First-principles data

Within HSE06 with spin–orbit coupling, Si0.34375Ge0.65625/Ge on Si(001) is found to have a CBM of Ge relative to Si0.34375Ge0.65625 of 0.156 eV, a VBM of Si0.34375Ge0.65625 relative to Ge of -0.369 eV, a calculated band gap of Si0.34375Ge0.65625 of 0.668 eV and a calculated band gap of Ge of 0.455 eV. Al2O3 with a Ru overlayer was studied in r²SCAN with HSE06 band edges (remark: a learned potential made the glass; doubtful), where its p-type SBH equals 3.82 eV.